Simulation summary

Calculations on an Ir atom inserted into amorphous Si3N4 (charge 0, mean over cells) with DD-PBE0 on r²SCAN geometries (remark: not checked against measurements; a learned potential made the glass; the guest binds to a flaw of the glass in some cells) yield a migration barrier over 10 Å from the lowest-energy site of 3.89 eV.